orthorhombic Mg₅Se₄S (Cmc2₁) was studied in DFT-HSE06, where its calculated energy band gap equals 3.73 eV.
Within DFT-r2SCAN, monoclinic Tm₂GaGe (P2₁/m) is found to have a minimum over directions of the r2SCAN phonon-limited resistivity ρ at room temperature of 17.00 micro-ohm cm.
triclinic CaAsP₂ (P-1) was studied in DFT-HSE06, where its mean atomic volume equals 21.2 Å³/atom.
HfB2O5 (P21/c) was studied in r²SCANh, where its calculated minimum direct band gap equals 6.11 eV, its calculated Eg^SOC equals 5.97 eV, its density equals 6.89 g cm⁻³ and its energy above the convex hull of competing phases equals -30 meV per atom.